Computed values

The (10-10) facet of hexagonal UCuGa (space group P6<sub>3</sub>/mmc, #194) (4.0 Å thick layer) was studied in r2SCAN, where its net spin moment equals 1.14 μB per atom.
Within r2SCAN, the (11-20) surface of CsReCl6 (space group R-3) (9.3 Å film) is found to have a net spin moment of 0.25 μB per atom.
Within PBEsol+U, the (10-10) surface of Rb2PuCl6 (space group P-3m1) (6.3 Å film) is found to have a net spin moment of 0.44 μB per atom.
A (110) thin film of MnPtCuAl (≈11 Å thick, Al → In substitution at the outermost Al sites) was studied in r2SCAN, where its net spin moment equals 1.05 μB per atom.
EuZn2 (space group Imma) was studied in PBEsol, where its net spin moment equals 2.37 μB per atom.
Within r2SCAN, CsKMoOF5 (space group Imm2) is found to have a net spin moment of 0.11 μB per atom.
Within PBEsol+SOC, monoclinic Na<sub>2</sub>Li<sub>3</sub>RuO<sub>4</sub> (space group C2, #5) is found to have a net spin moment of 0.30 μB per atom.
Within r2SCAN, a (101) thin film of Zr<sub>2</sub>TiZn<sub>3</sub> (film thickness ~12 Å, {310}-oriented with respect to the parent cubic axes, Cd in place of the outermost Zn) (remark: doubtful: the cells may be in different spin or electronic states, so their differences needn't come from the stated change) is found to have a net spin moment of 0.21 μB per atom.
orthorhombic RuFeIr<sub>4</sub> (space group Pmmm, #47) was studied in LDA+SOC, where its net spin moment equals 0.24 μB per atom.
Within HSE12s, the (110) surface of Ir2Ni5Ga (space group Fmmm) (6.3 Å film) is found to have a net spin moment of 0.84 μB per atom.
Within PBEsol, triclinic Co<sub>8</sub>Al<sub>3</sub>Si<sub>5</sub> (space group P1, #1) is found to have a net spin moment of 0.17 μB per atom.
orthorhombic iron dinitride (space group Pnnm, #58) was studied in r²SCAN+SOC, where its net spin moment equals 0.00 μB per atom.
Within HSE06, Pt4NiAl2Co3 (space group Amm2) is found to have a net spin moment of 0.76 μB per atom.
The (11-20) facet of rhombohedral Rh<sub>2</sub>Co<sub>5</sub> (space group R-3m, #166) (6.4 Å thick layer) was studied in r2SCAN, where its net spin moment equals 1.62 μB per atom.
trigonal Cr<sub>2</sub>InCl<sub>6</sub> (space group P-31m, #162) was studied in HSE06, where its net spin moment equals 0.78 μB per atom.
Within HSE06, a (10-10) film of Zr6CuAs2 (about 13 Å thick (on the ordered crystal's own axes), with Nb for the outermost Zr) is found to have a net spin moment of 0.19 μB per atom.
In the lab, PtNi3 (Pm-3m) shows a saturation moment per atom of 0.38 μB (Cu3Au type (L1_2), ordered, annealed, ordered; extrapolated to 0 K). Cu3Au-type PtNi<sub>3</sub> was studied in HSEsol, where its net spin moment equals 0.71 μB per atom.
tetragonal GdScSi (space group I4/mmm, #139) was studied in PBEsol+SOC, where its net spin moment equals 2.59 μB per atom.
Hf2VTe6 (space group C2/m) was studied in PBEsol, where its net spin moment equals 0.18 μB per atom.
Within HSEsol, the (100) facet of tetragonal Sr<sub>2</sub>Fe<sub>2</sub>OSe<sub>2</sub>F<sub>2</sub> (space group I4/mmm, #139) (4.0 Å thick layer) is found to have a net spin moment of 0.89 μB per atom.
Within PBEsol, the (100) facet of tetragonal NpNi<sub>2</sub>Ge<sub>2</sub> (space group I4/mmm, #139) (6.0 Å thick layer) (remark: not the ground state; doubtful) is found to have a net spin moment of 0.82 μB per atom.
monoclinic Cu<sub>4</sub>Co<sub>2</sub>SiGeO<sub>10</sub> (space group Cm, #8) was studied in HSE06 (remark: doubtful), where its net spin moment equals 0.44 μB per atom.
The (010) facet of M-type gadolinium tantalate (11.0 Å thick layer) was studied in HSE06, where its net spin moment equals 1.17 μB per atom.
Within HISS, Fe5Ag2Pt2Ni (space group Pmm2) is found to have a net spin moment of 1.75 μB per atom.
The (100) facet of tetragonal Fe<sub>3</sub>Co (space group P4/nmm, #129) (8.4 Å thick layer) was studied in EV93, where its net spin moment equals 2.52 μB per atom.
Within HSEsol, orthorhombic Ta<sub>3</sub>VPt<sub>4</sub> (space group Fmm2, #42) is found to have a net spin moment of 0.11 μB per atom.
Within r2SCAN, the (110) facet of monoclinic Sr<sub>2</sub>Mn<sub>2</sub>SnO<sub>8</sub> (space group C2/m, #12) (5.2 Å thick layer) is found to have a net spin moment of 0.46 μB per atom.
A (001) thin film of Co<sub>2</sub>Ag<sub>2</sub>Cu (with a thickness of about 11 Å, orientation given in the ordered crystal's own axes) was studied in TM, where its net spin moment equals 0.70 μB per atom.
orthorhombic MnCoO<sub>4</sub> (space group Imma, #74) was studied in HISS, where its net spin moment equals 0.67 μB per atom.
A (100) film of LuFe4Ge2 (about 10 Å thick, with Si for the outermost Ge) was studied in r2SCAN, where its net spin moment equals 1.18 μB per atom.
Within MS-PBEl, the (100) facet of monoclinic Co<sub>4</sub>Ni (space group C2/m, #12) (3.5 Å thick layer) is found to have a net spin moment of 1.69 μB per atom.
The (001) facet of cubic Mn<sub>4</sub>CuS<sub>8</sub> (space group F-43m, #216) (4.6 Å thick layer) was studied in HSE06 (remark: not the ground state), where its net spin moment equals 1.00 μB per atom.